Simulation summary

- Rb2KIF6 in P-1: r2SCAN electron density-of-states effective mass 3.2 mₑ, 300 K effective density of conduction-band states N<sub>C</sub> 1.4e+20 cm^-3, energy difference between the first and second conduction bands 0.18 eV, effective mass of a hole (m*<sub>h</sub>) 17 mₑ, DOS effective mass m*<sub>DOS</sub> (holes) 20 mₑ, effective density of states in the valence band at 300 K 2.2e+21 cm^-3
- Cu<sub>2</sub>CdGeSe<sub>2</sub>S<sub>2</sub> in C2: r2SCAN electron density-of-states effective mass 0.095 mₑ, 300 K effective density of conduction-band states N<sub>C</sub> 7.4e+17 cm^-3, energy difference between the first and second conduction bands 1.57 eV, effective mass of a hole (m*<sub>h</sub>) 0.80 mₑ, DOS effective mass m*<sub>DOS</sub> (holes) 1.4 mₑ, effective density of states in the valence band at 300 K 4.2e+19 cm^-3
- LiCd<sub>2</sub>MoF<sub>8</sub> in Cmmm: r2SCAN+U electron density-of-states effective mass 0.36 mₑ, 300 K effective density of conduction-band states N<sub>C</sub> 5.5e+18 cm^-3, energy separation to the next conduction band of the same spin 2.17 eV, energy separation to the opposite-spin conduction band minimum 0.15 eV, effective mass of a hole (m*<sub>h</sub>) 8.8 mₑ, DOS effective mass m*<sub>DOS</sub> (holes) 8.5 mₑ
- tetragonal SrSnO3 in I4/mcm: r2SCAN electron density-of-states effective mass 0.30 mₑ, 300 K effective density of conduction-band states N<sub>C</sub> 4.2e+18 cm^-3, energy difference between the first and second conduction bands 3.49 eV, effective mass of a hole (m*<sub>h</sub>) 2.1 mₑ, DOS effective mass m*<sub>DOS</sub> (holes) 8.8 mₑ, effective density of states in the valence band at 300 K 6.5e+20 cm^-3